According to hybrid DFT (HSE06), Ta₄Ir₃ in P6/mmm has a computed band gap of 0.00 eV.
At the hybrid DFT (HSE06) level, ordered TiRhAs₀.₂₅P₀.₇₅ in P4̄3m shows a computed band gap of 1.70 eV.